Crystal & Case & Method & Remark & log10 of the site-normalised net rate (s⁻¹) at 150 °C, parallel reactions not considered & log10 of the site-normalised net rate (s⁻¹) at 250 °C, parallel reactions not considered & log10 of the site-normalised net rate (s⁻¹) at 350 °C, parallel reactions not considered & log10 of the site-normalised net rate (s⁻¹) at 450 °C, parallel reactions not considered \\
\hline
amorphous HfO2 with 6.7 OH per nm² & reaction O-H* + SiMe2(C2H4CF3)(NMe2) → O-SiMe2(C2H4CF3)* + HNMe2 (SiMe2(C2H4CF3)(NMe2) = (dimethylamino)dimethyl(3,3,3-trifluoropropyl)silane), 1.19 nm² cell, gas at 10 Pa & transition-state theory on optB88-vdW//r2SCAN+rVV10 & r2SCAN+rVV10 missed its lab check on sticking probabilities; a higher saddle may lie on the way; an upper limit; one patch of a glass that a learned potential made & 0.7 & -0.1 & -0.7 & -1.1 \\